DFT results

We ran DFT (r2SCAN) on W2SO5 (P4mm) (under +3.6% shear between [001] and [110]) and found that its energy relative to the unstrained cell is 0.546 meV/atom and its shear stress is 0.293 GPa.
We ran PET-MAD-S 1.6 (machine-learned potential) on Ag2F3 (P4/mmm) and found that its formation energy is -1.2 eV/atom.